First-principles data

formula; space group; case; theory; remark; result; experimental value
cubic RbBH₄; F-43m; (001) slab, thickness t = 10.4 Å; HSE06; -; E_vac − E_CBM 0.79 eV; -
rhombohedral KYS₂; R-3m; (11-20) slab, thickness t = 4.1 Å; r2SCAN; -; surface energy σ 0.59 J m⁻²; -
orthorhombic Ba₃HfTi₂O₉; Cmm2; neutral interstitial Cu atom (Cuᵢ), 30 atoms/cell; PBE; -; "calculated widest DOS gap near the Fermi level EF 1.423 eV; calculated gap between the highest occupied and lowest unoccupied levels 0.000 eV"; -
trigonal ordered In₀.₇₅Ga₀.₂₅Te₀.₂₅Se₀.₇₅; P3m1; S atom occupying a Se lattice site (SSe) (site 3 of 3), 1 out of 12; PBE+D3(BJ); -; "cell length a 4.030 angstrom; c-axis lattice parameter 16.51 angstrom; mean dopant-site bond length (CN = 3) 2.554 angstrom; relative change in volume per atom -0.657 %"; -
monoclinic ordered ZrSe₁.₅S₀.₅; Cm; nanosheet, 1 monolayer; LDA; -; IP 5.79 eV; -
Ta2O5; Cmmm; (110) surface, 14.9 Å film; PBE; -; calculated band gap Eg 2.31 eV; bulk Ta2O5 (phase not stated): band gap = 4.0 eV (approximate)
Nb5Te4; I4/m; neutral C interstitial, 27-atom cell; PBEsol; -; electronic density of states near the Fermi level (within about 0.4 eV) 0.615 states/eV per atom; -
orthorhombic Co₂NiCu₂; Immm; (001) slab, thickness t = 18.6 Å; LDA; -; "electronic density of states near the Fermi level (within about 0.2 eV) 1.192 states/eV per atom; spin polarisation near the Fermi level -63.50 %; maximum site-projected spin moment 1.746 Bohr magnetons"; -
Co; -; (001)-oriented film, thickness t ≈ 9 Å; PBE; -; calculated band gap Eg 0.00 eV; -
tetragonal GdYN₂; P4/mmm; (110) slab, thickness t = 4.9 Å; PBEsol; -; "average nearest-neighbour interatomic distance 2.247 angstrom; distance between the top and bottom atomic planes of the slab 2.397 angstrom; shortest interatomic distance 2.227 angstrom"; -
trigonal Ta₆C₂N; P312; neutral native N interstitial (Nᵢ), 27 atoms/cell; optB88-vdW; -; electronic density of states near the Fermi level (within about 0.4 eV) 0.379 states/eV per atom; -
6H-ZnS; P6₃mc; -; PET-OMat-S (machine-learned potential); -; ΔEf -0.82 eV atom⁻¹; ZnS (zinc blende, F-43m): formation enthalpy = -49.2 kcal/mol (298 K)
BiSbSe2Te; R3m; sheet, 1 layer; PET-OMat-S+D3(BJ) (machine-learned potential); -; cleaving energy 0.37 J m⁻²; -
tetragonal Ba₂Pb₂ZrNb₃O₁₂; I4mm; -; PBEsol; -; "D_calc 7.620 g/cm3; average nearest-neighbour interatomic distance 2.194 angstrom; cell length a 5.778 angstrom; c-axis lattice parameter 16.33 angstrom; avg. distance from Nb to its 6 NNs 2.029 angstrom; avg. distance from Zr to its 6 NNs 2.084 angstrom"; -
AlB2-type YB₂; -; Hf atom occupying an Y lattice site (HfY), 1 out of 8; PET-MAD-S 1.6 (machine-learned potential); -; ΔE_sub -1.06 eV; -
trigonal Ga₂AlPAs₂; P3m1; (11-20) slab, thickness t = 6.0 Å; SCAN; doubtful: it includes the strain energy of another functional's geometry; surface energy σ 0.86 J m⁻²; -